First-principles data

r²SCAN on HSE06 geometries gives Au on Si's site in beta-Si3N4 [P63/m] (charge -2, spin 1/2, about C1 symmetry, nucleus: N with 2 Si at 1.65 Å and 1 Au at 2.04 Å, 2.04 Å from the atom with the most spin) (remark: in a test radical the isotropic part was over 25% off the all-electron value) an a_iso(¹⁴N) of 16.5 MHz and an axial part b of the ¹⁴N hyperfine interaction (A∥ = a_iso + 2b) of 4.21 MHz. HSE06 predicts that B_Ga–Nᵢ in gallium nitride (charge 0, spin 1/2, about Cs symmetry, nucleus: N with 1 N at 1.35 Å, 1 B at 1.50 Å and 1 Ga at 2.17 Å, part of the defect and with the most spin) has an a_iso(¹⁴N) of 26.9 MHz, an axial part b of the ¹⁴N hyperfine interaction (A∥ = a_iso + 2b) of 33.1 MHz, a ¹⁴N nuclear quadrupole coupling constant of -4.53 MHz, a ηQ of 0.27, a site spin magnetisation (Voronoi-cell integration) of 0.616 electrons and an integrated s spin density inside the atomic PAW sphere of 0.017 electrons. DD-PBE0 on HSE06 geometries predicts that a Nᵢ center in aluminum nitride (charge 0, spin 1/2, about Cs symmetry, nucleus: N with 1 N at 1.36 Å and 2 Al at 1.83 to 1.84 Å, part of the defect and with the most spin) has an a_iso(¹⁴N) of 19.3 MHz, an axial part b of the ¹⁴N hyperfine interaction (A∥ = a_iso + 2b) of 31.8 MHz, a ¹⁴N nuclear quadrupole coupling constant of -5.11 MHz and a site spin magnetisation (Voronoi-cell integration) of 0.616 electrons.